r2SCAN meta-GGA predicts that Rb3KC4O4 (Amm2) (remark: doubtful: the cell and its end members may not have kept one structure) has a mixing enthalpy with respect to I4/mmm KCO and I4/mmm RbCO of 5.058 meV/atom.